Simulation summary

r2SCAN+rVV10 predicts that Cu2SiTe3 in Cc (at 300 K) has a lattice thermal conductivity (a) of 7.2 W/(m K), a lattice thermal conductivity (b) of 6.8 W/(m K) and a lattice thermal conductivity (c) of 7.0 W/(m K).
r2SCAN+U predicts that Ca2NiPtO6 in P21/c (at 600 K) (remark: metallic, and in good metals electrons carry most of the heat; the lattice part leaves out scattering by electrons, so may be too high) has a lattice thermal conductivity of 2.1 W/(m K), an isotopically pure lattice thermal conductivity of 2.1 W/(m K), a lattice thermal conductivity in 100 nm grains of 1.9 W/(m K), a lattice thermal diffusivity of 0.62 mm²/s, an isochoric heat capacity of 3.44 MJ/(m³ K) and a heat capacity weighted anharmonic linewidth percent of frequency of 5.9.